When Mn2As [P4/nmm] (double counting: fixed, kelvin: 600) is calculated with r2SCAN+DMFT at 600 K with a fixed double counting, paramagnetic, the energy gap from paramagnetic DMFT is 0.0 eV, the largest long-time local moment (z component, paramagnetic DMFT) is 3.70 Bohr magnetons and the largest instantaneous local magnetic moment along one axis from DMFT is 3.83 Bohr magnetons. When CaCoO3 [Cmcm] (double counting: following, kelvin: 600) is calculated with r2SCAN+DMFT at 600 K, paramagnetic, the energy gap from paramagnetic DMFT is 0.0 eV, the largest long-time local moment (z component, paramagnetic DMFT) is 0.83 Bohr magnetons and the largest instantaneous local magnetic moment along one axis from DMFT is 1.51 Bohr magnetons.